Simulation summary

r2SCAN run on AgGaSSe (No. 5), atomic ordering with C2 symmetry (remark: doubtful: it includes the strain energy of another functional's geometry) finished: formation enthalpy = -0.6 eV/atom
PBEsol run on CIn2Te (No. 160), (0001) plane strained biaxially by +1.5% finished: average volume per atom = 25 Å³/atom